First-principles data

According to HSE06@PBE, a free-standing 2D crystal of HfPt$_{2}$SSe$_{5}$ (uniaxially strained by +1% along a shortest lattice vector) (remark: doubtful) has an electron affinity of 4.6 eV.
According to DFT-PBE, a free-standing 2D crystal of OSe$_{2}$Y$_{2}$ has an electron affinity of 4.6 eV.
According to LDA+SOC, a free-standing 2D crystal of HfSSe has an electron affinity of 5.3 eV.
According to HSE06@PBE, a free-standing 2D crystal of Bi$_{2}$GeSe$_{2}$Te$_{2}$ (remark: doubtful) has an electron affinity of 5.0 eV.
At the PBE+D3(BJ) level, a free-standing 2D crystal of indium monotelluride (InTe) shows an electron affinity of 3.5 eV.
According to DFT-PBEsol, a free-standing 2D crystal of tin telluride (SnTe) (+0.75% in-plane uniaxial strain perpendicular to the shortest lattice vector) (remark: doubtful: the k-points may have missed a band edge, or a crossing of bands) has an electron affinity of 3.5 eV.
At the DFT (r2SCAN) level, a free-standing 2D crystal of Pb$_{2}$SSe (remark: doubtful) shows an electron affinity of 2.8 eV.
According to DFT (LDA), a sheet of Bi3Sb3SeS2Te6 (+1.6% biaxial strain in its plane) (remark: doubtful) has an electron affinity of 4.6 eV.
According to DFT-PBE, a free-standing 2D crystal of indium monoselenide (InSe) has an electron affinity of 4.4 eV.
At the DFT-PBE level, a sheet of WMoO6 (-0.75% biaxial strain in its plane) (remark: doubtful) shows an electron affinity of 6.8 eV.
At the rev-vdW-DF2 level, a free-standing 2D crystal of Ga$_{3}$In$_{3}$Se$_{4}$Te$_{2}$ shows an electron affinity of 4.6 eV.
At the DFT-PBEsol level, a free-standing 2D crystal of CdSnTe$_{2}$ (remark: doubtful) shows an electron affinity of 4.0 eV.